{"formula": "CH3C(CH)C(CH2)CH3* → CH3C(C)C(CH2)CH3* + H* on Ru(0001)", "xc": "rev-vdW-DF2", "C-H separation at the saddle point for the dissociating bond [Å]": 1.59, "rigid-slab imaginary frequency at the first-order saddle point, given as a positive number [cm⁻¹]": 801, "Bader charge on the adsorbate in the transition state (net) [e]": -0.71, "zero-point energy contribution to the forward activation barrier [eV]": -0.10}